Calculated properties

formula  case  theory  remark  computed band-gap change ΔEg for jellium hole doping of the pure host to the same carrier concentration [eV]
2H-MoS2 (space group P63/mmc) with Nb replacing 2% of the Mo atoms (3.7×10²⁰ cm⁻³)  bulk layered structure, periodically repeated neutral impurities, r2SCAN+rVV10 lattice of the pure host, spin-orbit coupling not included  TASK on r2SCAN+rVV10 geometries  the same calculation in HSE06 missed its lab check; the band edge that is followed isn't the host's outermost in this method  0.003